Calculated properties

PBEsol+DMFT run on Pd2Ta (Cmcm) finished: largest lasting magnetic moment of any d shell in the paramagnetic regime = 0.013 μ_B, largest instantaneous d-shell magnetic moment = 0.815 μ_B, quasiparticle mass enhancement 1/Z = 1.013
PBEsol+DMFT run on Al6TiSc (P-6m2) finished: largest lasting magnetic moment of any d shell in the paramagnetic regime = 0.214 μ_B, largest instantaneous d-shell magnetic moment = 1.679 μ_B, quasiparticle mass enhancement 1/Z = 1.099
PBEsol+DMFT run on Ge2RuNbO6 (R3) finished: largest lasting magnetic moment of any d shell in the paramagnetic regime = 0.240 μ_B, largest instantaneous d-shell magnetic moment = 1.355 μ_B, quasiparticle mass enhancement 1/Z = 1.178
PBEsol+DMFT run on NbHfC2 (R-3m), +1% biaxial strain in the (11-20) plane finished: largest lasting magnetic moment of any d shell in the paramagnetic regime = 0.060 μ_B, largest instantaneous d-shell magnetic moment = 1.647 μ_B, quasiparticle mass enhancement 1/Z = 1.039
PBEsol+DMFT run on NiZnP (I4/mmm) finished: largest lasting magnetic moment of any d shell in the paramagnetic regime = 0.039 μ_B, largest instantaneous d-shell magnetic moment = 0.950 μ_B, quasiparticle mass enhancement 1/Z = 1.134
PBEsol+DMFT run on Al3PtMoTi (Amm2) finished: largest lasting magnetic moment of any d shell in the paramagnetic regime = 0.114 μ_B, largest instantaneous d-shell magnetic moment = 1.715 μ_B, quasiparticle mass enhancement 1/Z = 1.108
PBEsol+DMFT run on L10 PdAg, 1 + 1 superlattice finished: largest lasting magnetic moment of any d shell in the paramagnetic regime = 0.029 μ_B, largest instantaneous d-shell magnetic moment = 0.574 μ_B, quasiparticle mass enhancement 1/Z = 1.046
PBEsol+DMFT run on NiNa2O2 (R-3m) finished: largest lasting magnetic moment of any d shell in the paramagnetic regime = 1.783 μ_B, largest instantaneous d-shell magnetic moment = 1.850 μ_B, quasiparticle mass enhancement 1/Z = 2.785